Crystal; Space group; Theory; Mean interband ε2 from 800 to 2500 nm
intermetallic Sc4Pt2Ag; R-3m, #166; r2SCAN; 31
intermetallic Zr2PdPt; Pmn2_1, #31; r2SCAN; 35
cerium iridium silicide (CeIr2Si); I4_1/amd, #141; r2SCAN; 31
intermetallic Zr4AgAu3; P4mm, #99; r2SCAN; 20
intermetallic SrCaAu2; P4/mmm, #123; r2SCAN; 6.7
Zr5BSb3; P6_3/mcm, #193; r2SCAN; 40
intermetallic LaIrIn; C2/m, #12; r2SCAN; 34
intermetallic ZrAu4In; Cmmm, #65; r2SCAN; 28